Simulation summary

compound; symmetry; method; volume [Å³/atom]
C2 Si1 W1; R3m; PBEsol; 11.5
ordered PbTe0.75S0.25; Pm-3m; PBE; 33.9